compound & symmetry & case & theory & remark & result \\
\hline
orthorhombic SiTi & Pnma & vacancy-mediated migration of Cu, on Si's site, paired with a vacancy of Si, axes b < c < a & DFT (r2SCAN) & - & Bader charge of Cu (at the transition state) -1.30 e; magnetic moment of Cu (at the transition state) 0 μB; relaxation volume (at the transition state) 5.1 Å³; shortest Cu-Si distance (at the transition state) 2.26 Å; shortest Cu-Ti distance (at the transition state) 2.41 Å \\
baddeleyite-type HfO2 & - & Cu–La defect pair (Cu_i–La_Hf), charge +2, atom: Cu with 4 O at 1.80 to 1.83 Å and 2 Hf at 2.58 to 2.61 Å, part of the defect & DFT (r2SCAN) & - & Bader charge of Cu (ground state) 1.13 e \\
zinc blende AsGa & F-43m & Ga–Cu defect pair (Ga_As–Cu_Ga), charge -2, atom: Cu with 3 As at 2.33 Å and 1 Ga at 2.66 Å, part of the defect & DFT (r2SCAN) & - & Bader charge of Cu (ground state) 0.13 e \\
Cu2O(111) (clean surface) & - & surface Cu atom (bonded to H and O; 0.8 Å below the adsorbate-free surface's top heavy atom) beside reacted SiH3(NiPr2) (split into C6H16NSi (on Cu and O) and H (on Cu)), coverage 0.81 per nm² & r2SCAN on r2SCAN+rVV10 geometries & another termination may be more stable; the surface is metastable, as it has a lower form; includes a rearrangement of the slab; other products may be lower & Bader charge of Cu (ground state) 0.36 e; Bader charge of Cu (with the core hole, counting its charge) 0.88 e \\
bare Cu(111) & - & surface Cu atom (bonded to 9 Cu, and to C of the adsorbate; 0.2 Å above the adsorbate-free surface's top heavy atom) beside the adsorbed product of the step Cu(acac)2 → Cu(acac)* + acac*, coverage 1.14 per nm² & r2SCAN on r2SCAN+rVV10 geometries & the product may have lower forms & Bader charge of Cu (ground state) 0.11 e; Bader charge of Cu (with the core hole, counting its charge) 0.60 e \\